First-principles data

Compound	Symmetry	Case	Functional	Result
tetragonal SrAl$_2$SnO$_6$	I$\bar{4}$2m, no. 121	-	PBE	m$_e$* 0.33 mₑ
orthorhombic Cs$_2$ZnS$_2$	Ibam, no. 72	+3% biaxial strain in the (001) plane	HSE06@PBE	computed direct gap E$_g$,dir 3.976 eV